Computed values

Ag2Au3Al in Cmmm by r2SCAN => lightness (L*) 88, color coordinate a* 4, yellowness (b*) 3, CIELAB chroma C* 4